* hexagonal NiAl (P-6m2), lattice fixed to that of AgAl: DFT-r2SCAN calculated band gap 0.00 eV [lab value: unstrained NiAl (CsCl structure, Pm-3m): band gap 0 eV (metallic, no gap)]
* hexagonal La2Mn2N3Cl3 (P-6m2): RPBE calculated band gap 0.00 eV
* chalcopyrite ZnSiAs2 (I-42d): HSE06@PBE calculated band gap 1.76 eV [lab value: band gap 1.74 eV]
* 4H-ZnS (P63mc), (10-10) biaxial strain, ε = -0.8%: HSE06@PBE calculated band gap 3.49 eV [lab value: unstrained ZnS (4H, P63mc): band gap 3.85 eV]